When the reaction O-H* + Ru(tmm)(CO)3 → O-Ru(CO)3(tmm·H)* (Ru(tmm)(CO)3 = tricarbonyl(trimethylenemethane)ruthenium) at a full inhibitor layer of trimethoxy(propyl)silane (bound by Si(nPr)(OMe)3 + H* → SiC5H13O2* + CH4O; 2.5 per nm²), less one molecule per cell, on a-HfO2 slab with 6.7 surface OH per nm² (supercell area 1.19 nm², p_gas = 10 Pa) is calculated with transition-state theory on ωB97M-V//r²SCAN+rVV10 (remark: not checked against measurements; one patch of a glass that a learned potential made; other bonds change too; with estimated vibrations), the log10(r_net / s⁻¹) per site at 150 °C, competing reactions neglected is -13.6, the log10(r_net / s⁻¹) per site at 250 °C, competing reactions neglected is -11.3 and the log10(r_net / s⁻¹) per site at 350 °C, competing reactions neglected is -9.8. When the reaction Hacac → C5H7O2* + H* (by C-H scission; Hacac = acetylacetone (enol)) on clean W(110) (supercell area 1.13 nm², p_gas = 10 Pa) is calculated with transition-state theory on optB88-vdW//r²SCAN+rVV10 (remark: r2SCAN+rVV10 missed its lab check on sticking probabilities), the log10(r_net / s⁻¹) per site at 150 °C, competing reactions neglected is 4.4, the log10(r_net / s⁻¹) per site at 250 °C, competing reactions neglected is 4.4, the log10(r_net / s⁻¹) per site at 350 °C, competing reactions neglected is 4.3 and the log10(r_net / s⁻¹) per site at 450 °C, competing reactions neglected is 4.3. When the reaction Hf(NMe2)4 → Hf(NMe2)3* + NMe2* (Hf(NMe2)4 = tetrakis(dimethylamido)hafnium) at a full inhibitor layer of methanethiol (bound by MeSH → CH3S* + ½ H2; 6.1 per nm²) on clean Cu(111) (supercell area 1.48 nm², p_gas = 10 Pa) is calculated with transition-state theory on r²SCAN+rVV10 (remark: not checked against measurements; a product has no bond to the surface, and might desorb; a surface atom is drawn up, over an unknown barrier; an unconfirmed saddle; other bonds change too; the product can fall back, so it assumes a further step that takes 1 s; with estimated vibrations), the log10(r_net / s⁻¹) per site at 150 °C, competing reactions neglected is -34.1, the log10(r_net / s⁻¹) per site at 250 °C, competing reactions neglected is -31.1 and the log10(r_net / s⁻¹) per site at 350 °C, competing reactions neglected is -29.0. When the reaction Ru(tmm)(CO)3 → C7H5O3Ru* + H* (by C-H scission; Ru(tmm)(CO)3 = tricarbonyl(trimethylenemethane)ruthenium) at a full inhibitor layer of trimethoxy(propyl)silane (bound by Si(nPr)(OMe)3 → SiC6H15O3* + ½ H2; 1.9 per nm²) on bare Ru(0001) (1.57 nm² cell, gas at 10 Pa) is calculated with transition-state theory on optB88-vdW//r²SCAN+rVV10 (remark: not checked against measurements; an unconfirmed saddle; assumes that the H is carried off; the inhibitors move aside, over an unknown barrier; with estimated vibrations), the log10(r_net / s⁻¹) per site at 150 °C, competing reactions neglected is -3.7, the log10(r_net / s⁻¹) per site at 250 °C, competing reactions neglected is -3.2 and the log10(r_net / s⁻¹) per site at 350 °C, competing reactions neglected is -2.9. We ran transition-state theory on rev-vdW-DF2//r²SCAN+rVV10 on the reaction C5H9O2* + H2O → tBuCOOH + OH* at a full inhibitor layer of pivalic acid (bound by tBuCOOH + NH2* → C5H9O2* + NH3; 3.4 per nm²) on amorphous Si3N4 with 4.3 NH2 and 4.3 NH per nm² (1.16 nm² cell, gas at 10 Pa) (remark: r2SCAN+rVV10 missed its lab check on layers' densities and losses; a higher saddle may lie on the way; its edge-sharing tetrahedra may be unusually reactive; one patch of a glass that a learned potential made; the loss may only thin the layer; the slab has a lower form) and found that its log10(r_net / s⁻¹) per site at 150 °C, competing reactions neglected is -8.0, its log10(r_net / s⁻¹) per site at 250 °C, competing reactions neglected is -6.6, its log10(r_net / s⁻¹) per site at 350 °C, competing reactions neglected is -5.6 and its log10(r_net / s⁻¹) per site at 450 °C, competing reactions neglected is -4.8. We ran transition-state theory on optB88-vdW//r²SCAN+rVV10 on the reaction O-[C3H9Si]* + MoO2Cl2 → O-MoOCl2(O[C3H9Si])* at a full inhibitor layer of hexamethyldisilazane (bound by SiMe3(NHSiMe3) + H* → SiC3H9* + SiC3H11N; 2.8 per nm²) on amorphous SiO2 with 4.1 OH per nm² (1.45 nm² cell, gas at 10 Pa) (remark: not checked against measurements; one patch of a glass that a learned potential made; the product can fall back, so it assumes a further step that takes 1 s; the slab has a lower form; with estimated vibrations) and found that its log10(r_net / s⁻¹) per site at 250 °C, competing reactions neglected is -10.7, its log10(r_net / s⁻¹) per site at 400 °C, competing reactions neglected is -11.1 and its log10(r_net / s⁻¹) per site at 550 °C, competing reactions neglected is -11.7. We ran transition-state theory on r²SCAN+rVV10 on the reaction HfCl4 → HfCl3* + Cl* on a-Al2O3 slab with 7.2 surface OH per nm² (supercell area 1.11 nm², p_gas = 10 Pa) (remark: this method missed its lab check on sticking probabilities; includes a surface proton's move; one patch of a glass that a learned potential made; other bonds change too; the product can fall back, so it assumes a further step that takes 1 s; the product is barely a minimum; the slab has a lower form) and found that its log10(r_net / s⁻¹) per site at 150 °C, competing reactions neglected is -1.8, its log10(r_net / s⁻¹) per site at 250 °C, competing reactions neglected is -1.5, its log10(r_net / s⁻¹) per site at 350 °C, competing reactions neglected is -1.2 and its log10(r_net / s⁻¹) per site at 450 °C, competing reactions neglected is -1.1. We ran transition-state theory on rev-vdW-DF2//r²SCAN+rVV10 on the reaction Ru(tmm)(CO)3 → Ru(tmm)(CO)2* + CO* (Ru(tmm)(CO)3 = tricarbonyl(trimethylenemethane)ruthenium) at a full inhibitor layer of aniline (bound by aniline → C6H6N* + ½ H2; 4.5 per nm²), less one molecule per cell, on clean TiN(100) surface (supercell area 1.78 nm², p_gas = 10 Pa) (remark: not checked against measurements; from a constrained structure, not a true saddle; the product can fall back, so it assumes a further step that takes 1 s; with estimated vibrations) and found that its log10(r_net / s⁻¹) per site at 150 °C, competing reactions neglected is -18.1, its log10(r_net / s⁻¹) per site at 250 °C, competing reactions neglected is -17.3 and its log10(r_net / s⁻¹) per site at 350 °C, competing reactions neglected is -16.7. We ran transition-state theory on r²SCAN+rVV10 on the reaction benzotriazole → C6H4N3* + H* (by C-H scission) on clean Mo(110) (supercell area 1.12 nm², p_gas = 10 Pa) (remark: this method missed its lab check on sticking probabilities; assumes that the H is carried off; with estimated vibrations) and found that its log10(r_net / s⁻¹) per site at 150 °C, competing reactions neglected is 4.3, its log10(r_net / s⁻¹) per site at 250 °C, competing reactions neglected is 4.3, its log10(r_net / s⁻¹) per site at 350 °C, competing reactions neglected is 4.3 and its log10(r_net / s⁻¹) per site at 450 °C, competing reactions neglected is 4.3.